Simulation summary

The reaction O-H* + HfCp(OMe)3 → O-Hf(C5H5)(OMe)2* + MeOH (HfCp(OMe)3 = (cyclopentadienyl)trimethoxohafnium) at a full inhibitor layer of bis(dimethylamino)dimethylsilane (bound by SiMe2(NMe2)2 + H* → SiC4H12N* + C2H7N; 2.1 per nm²), less one molecule per cell, on amorphous SiO₂ surface with an OH density of 4.1 nm⁻² (A = 1.45 nm² per cell) was studied in r2SCAN+rVV10 (remark: not checked against measurements; one patch of a glass that a learned potential made; the reference layer relaxed to a lower form; the slab has a lower form), where its saddle-point energy relative to the isolated reactants equals -0.63 eV, its activation barrier from the adsorbed state equals 0.25 eV, its transition-state destabilization by the inhibitor (positive if raised), inhibited minus uninhibited surface at their respective best sites equals 0.51 eV, its ΔE_rxn (separated reactants → adsorbed products) equals -0.94 eV and its overall reaction energy, separated reactants to separated products equals -0.51 eV.
the scandium–chromium neutral-atom pair in isolation (lowest electronic state found, relative to the separated-atom limit) was studied in scalar-relativistic CCSD(T) (remark: not checked against measurements), where its pair potential V(r) at r = 1.2 Å equals 23.03 eV, its pair potential V(r) at r = 1.3 Å equals 13.64 eV, its pair potential V(r) at r = 1.4 Å equals 7.730 eV, its pair potential V(r) at r = 1.8 Å equals 0.522 eV and its pair potential V(r) at r = 2 Å equals 0.151 eV.
Within DFT-PBEsol, Al at the Σ13 (510)[001] symmetric tilt grain boundary in fcc Cu (one solute atom per 0.98 nm²) (remark: only its sign in r2SCAN was checked against measurements) is found to have a ΔW_sep per solute atom (Rice-Wang), as-cleaved solute site, negative for embrittlement of 0.15 eV.
the reaction CCHCCHO* + O* → CCHCCO* + OH* on the Ru(101̄5) surface was studied in harmonic transition-state theory on r2SCAN+rVV10//rev-vdW-DF2 (remark: the same calculation in rev-vdW-DF2 missed its lab check on barriers; a much lower path may exist), where its log10 of the forward rate coefficient in s⁻¹ per surface site at 200 °C, for unit coverages of the reactants equals -10.7, its log10 of the forward rate coefficient in s⁻¹ per surface site at 300 °C, for unit coverages of the reactants equals -6.5, its log10 of the forward rate coefficient in s⁻¹ per surface site at 400 °C, for unit coverages of the reactants equals -3.4 and its log10 of the reverse rate coefficient in s⁻¹ per surface site at 300 °C, for unit coverages of the reacting species equals -2.8.
the gas-phase reaction Si(CH3)2(N(CH3)2)2 + cyclo[OSiH2OSiH2] → Si(CH3)2(N(CH3)2)(OSiH2OSiH2N(CH3)2) (second reactant: a molecular model of a siloxane ring of two Si; surface modeled: silica) was studied in ωB97X-D3(BJ), where its ΔS‡ (298 K, 1 bar, singlet path, vs. separated reactants) equals -212.8 J/(mol K) and its zero-point energy of the singlet transition state relative to the separated reactants equals 12.9 kJ/mol.
Within harmonic transition-state theory on r2SCAN+rVV10//rev-vdW-DF2, the formation of cyclo[C(CH₂CH₃)CH₂CH₂CH₂CH₂]* and H* from cyclo[CH(CH₂CH₃)CH₂CH₂CH₂CH₂]* on the Si termination of IrSi(011) (lattice constants b < a < c) (remark: the same calculation in rev-vdW-DF2 missed its lab check on barriers) is found to have a log₁₀ of the forward rate constant k_f (s⁻¹) at 200 °C of 1.9, a log₁₀ of the forward rate constant k_f (s⁻¹) at 300 °C of 3.7, a log₁₀ of the forward rate constant k_f (s⁻¹) at 400 °C of 5.0, a log10 of the reverse rate coefficient in s⁻¹ per surface site at 300 °C, for unit coverages of the reacting species of -1.5 and a log10 of the reactive sticking coefficient at 300 °C of -6.7.
Within r2SCAN-D4//ωB97X-D3(BJ), the gas-phase ion-pair formation e⁻ + Si(allyl)Me3 → Si(allyl)Me2⁺ + CH3⁻ + e⁻ (remark: not checked against measurements) is found to have a thermochemical onset at 0 K of 9.63 eV.
A C atom (bonded to 3 H and N) of gaseous ethylmethylamine (HNEtMe) (isolated, in vacuum) was studied in PBEsol ΔSCF on r2SCAN+rVV10 geometries, where its C 1s BE (vs. E_vac, one-point calibration to experiment) equals 291.32 eV and its E_B(C 1s) − E_B(C 1s of C bonded to 4 H in gas-phase CH₄) equals 0.48 eV.
the gas-phase reaction Ru(chd)(CO)2 + Si(OH)(CH3)(OSiH3)2 → RuH(OSi(CH3)(OSiH3)2)(chd)(CO)2 (second reactant: a molecular model of a silanol beside a methyl; surface modeled: a low-k organosilicate; chd: 1,3-cyclohexadiene) was studied in ωB97X-D3(BJ), where its ΔS‡ (298 K, 1 bar, singlet path, vs. separated reactants) equals -220.5 J/(mol K) and its zero-point energy of the singlet transition state relative to the separated reactants equals -5.7 kJ/mol.
Within PBEsol + Boltzmann transport with a constant mean free path, In1 Li2 in Cmcm, orthorhombic (structure optimized with r2SCAN, axes chosen so that b > a > c) (remark: the same calculation in r2SCAN missed its lab check) is found to have a single-band carrier concentration at 295 K from the absolute value of the mean R_H of 2.48 ×10²² cm⁻³ and a Hall mobility per nanometre of carrier mean free path (T = 295 K) of 1.64 cm² V⁻¹ s⁻¹.
Within scalar-relativistic MP2, the carbon–zirconium neutral-atom pair in isolation (lowest electronic state found, relative to the separated-atom limit) (remark: not checked against measurements) is found to have a pair potential V(r) at r = 1 Å of 34.99 eV, a pair potential V(r) at r = 1.1 Å of 17.79 eV, a pair potential V(r) at r = 1.2 Å of 7.684 eV, a pair potential V(r) at r = 1.3 Å of 1.631 eV, a pair potential V(r) at r = 1.4 Å of -1.992 eV and a pair potential V(r) at r = 1.5 Å of -3.963 eV.
the aqueous reaction of H₃PO₄ with Si(NH₂)F₂–NHSiH₃ (a molecular model of silicon nitride) to cleave the Si–N linkage (3 added explicit waters, c(etchant) = 1 mol/L, along the associative path) was studied in r2SCAN-D4/SMD//B3LYP-D4 (remark: this method missed its lab check), where its G_rel of the 5th TS (Si-N bond scission, T = 25 °C, referenced to separated reactants) equals -33.5 kJ/mol and its Gibbs energy ΔG of the post-reactive complex relative to the reactants at infinite separation (25 °C) equals -69.4 kJ/mol.
Within transition-state theory on optB88-vdW//r2SCAN+rVV10, the reaction EtOH → OEt* + H* (by O-H scission, opening one of the surface's Si-N bonds; EtOH = ethanol) on amorphous Si3N4 with 4.3 NH2 and 4.3 NH per nm² (1.16 nm² cell, gas at 10 Pa) (remark: r2SCAN+rVV10 missed its lab check on sticking probabilities; its edge-sharing tetrahedra may be unusually reactive; one patch of a glass that a learned potential made; the product can fall back, so it assumes a further step that takes 1 s; the slab has a lower form) is found to have a log10(net TOF / s⁻¹) at 150 °C, without competing reactions of -5.2, a log10(net TOF / s⁻¹) at 250 °C, without competing reactions of -4.3, a log10(net TOF / s⁻¹) at 350 °C, without competing reactions of -4.8 and a log10(net TOF / s⁻¹) at 450 °C, without competing reactions of -5.8.
the gas-phase reaction Hf(iPr)(OMe)3 → Hf(OMe)3 + iPr was studied in PBE0-D3(BJ) (remark: not checked against measurements), where its bond dissociation enthalpy at 298 K equals 265.3 kJ/mol and its ΔS(298 K, 1 bar) for the reaction equals 214 J/(mol K).
wurtzite-structure GaN with 16.7% of its cation sites occupied by Gd ((0001)-oriented film at -3% biaxial strain, single Ga₄₀Gd₈N₄₈ special quasirandom structure) was studied in r2SCAN+rVV10 (remark: not checked against measurements), where its ε_⊥^S (static, E ⊥ c) equals 10.44 and its static dielectric tensor component ε_33 at fixed strain equals 11.93.
the surface reaction SiH₂OCH₃_ads → CH₃O_ads + SiH₂_ads on NbSi₂(101̄2), Si termination was studied in harmonic transition-state theory on optB88-vdW//rev-vdW-DF2 (remark: the same calculation in rev-vdW-DF2 missed its lab check on barriers; the surface itself rearranges), where its log₁₀ of the forward rate constant k_f (s⁻¹) at 200 °C equals 10.9, its log₁₀ of the forward rate constant k_f (s⁻¹) at 300 °C equals 11.3 and its log₁₀ of the forward rate constant k_f (s⁻¹) at 400 °C equals 11.6.